| Crystal | Symmetry | Case | Theory | E_surf [J m-2] |
|---|---|---|---|---|
| Ta₆Ga₂Ge₉As | C2 | (100) face | DFT (LDA) | 2.06 |
| TiCoGe | P6̄2m | (101̄1) face | DFT-r2SCAN | 2.08 |